First-principles data

cleavage of adsorbed CHC into CH* and C* at the IrSi(011) surface terminated by Si atoms (Miller indices for b < a < c) by optB88-vdW//rev-vdW-DF2 (remark: not checked against measurements) => energy change of the surface reaction, each species adsorbed on its own 1.56 eV
gaseous AlMe2(CH2Ph)⁻, doublet, anion of: (benzyl)dimethylaluminium by ωB97X-D3(BJ) => charge on the Al atom from Hirshfeld population analysis (HPA) 0.10 e, net charge on each methyl ligand from Hirshfeld population analysis -0.33 e, Hirshfeld charge on the benzyl ligand -0.44 e, Hirshfeld atomic spin population of aluminum 0.74, Hirshfeld spin population of each methyl group bound to the central atom 0.08, Hirshfeld spin population on the benzyl ligand 0.10
In2O3 with an amorphous structure, In atom (bonded to 6 O at 2.09 to 2.36 Å), defect-free, quenched sample 1 by LAK on r2SCAN geometries (remark: such values missed their lab check, which had only other elements; a learned potential made the glass; the sign means little, as η is near 1) => quadrupole coupling constant C_Q of ¹¹⁵In -158 MHz
non-crystalline SiO2 with 4.1 surface OH groups per square nanometer, trichloro(cyclopentadienyl)hafnium adsorbed, 1.45 nm² cell by r2SCAN+rVV10 (remark: one patch of a glass that a learned potential made; the slab has a lower form) => change in the cell's dipole moment on adsorption (positive if its positive end points outward) -0.07 e Å, zero-point vibrational energy correction to E_ads 0.06 eV, harmonic entropy change of adsorption, ΔS_ads(250 °C, 1 bar) -213 J/(mol K)
amorphous Al2O3 with 7.2 OH per nm², reaction O-H* + butanal → O-(butanal·H)*, 1.11 nm² cell, gas at 10 Pa by transition-state theory on optB88-vdW//r2SCAN+rVV10 (remark: r2SCAN+rVV10 missed its lab check on sticking probabilities; includes a surface proton's move; one patch of a glass that a learned potential made; other bonds change too; the slab has a lower form; with estimated vibrations) => base-10 logarithm of the unimolecular rate constant from the adsorbed state in s⁻¹ at 250 °C 2.5
Mo (space group Im-3m, no. 229), cadmium substitutional (Cd(Mo)) by LAK + defect scattering theory => residual resistivity increase per at.% of defects, dilute limit 6.25 μΩ cm per at.%
gaseous AlMe2(NMe2), name: (dimethylamido)dimethylaluminium by PBE0-D3(BJ)//ωB97X-D3(BJ) => IE_v 8.00 eV
wurtzite ZnO with Mg on 50% of the cation sites, (0001) film at +3% biaxial strain, one quasi-random Zn24Mg24O48 cell, uniform polarization reversal through the layered hexagonal structure by LDA (remark: not checked against measurements) => polarization switching barrier 28.5 meV per formula unit, energy of the switched state relative to the initial state, with the dopant sites unchanged 0.1 meV per formula unit